First-principles data

compound & symmetry & case & theory & remark & result \\
\hline
monoclinic CaGa4 & #12 & - & SCAN+rVV10 & - & theoretical energy band gap 0.00 eV \\
CuPN2 & I-42d & Hf substituting for Cu, 1 in 10 & r2SCAN meta-GGA & - & unit-cell parameter a 4.498 Å; length of lattice vector c 7.736 Å; mean dopant-site bond length (CN = 4) 2.190 Å; relative variation of the volume per atom 2.261 % \\
Rb2PtH6 & Fm-3m & (110) surface, 8.9 Å film & r2SCAN meta-GGA & - & surface formation energy 0.22 J/m^2 \\
triclinic MgCd2HgSeTe3 & #1 & - & r2SCAN meta-GGA & - & average distance from Hg to its 4 nearest neighbors 2.809 Å \\
tetragonal SrRhCoSn2 & #129 & - & PET-OMat-S (machine-learned potential) & - & cell volume per atom 21.6 Å³ per atom \\
Au3Cu2 & I4/mmm & Fe substituting for Cu, 1 in 10 & r²SCAN+rVV10 & doubtful: it includes the strain energy of another functional's geometry & substitutional energy 0.57 eV \\
CaLa2Zn & P4mm & - & PET-MAD-S 1.6 (machine-learned potential) & - & cell volume per atom 31.7 Å³ per atom \\
tetragonal Mg2Rh5AlB2 & #127 & Ni_Rh (4-fold site), Ni doping level: 5% & OFR2 & - & density of states within about 0.4 eV of the Fermi energy 0.279 states/eV per atom \\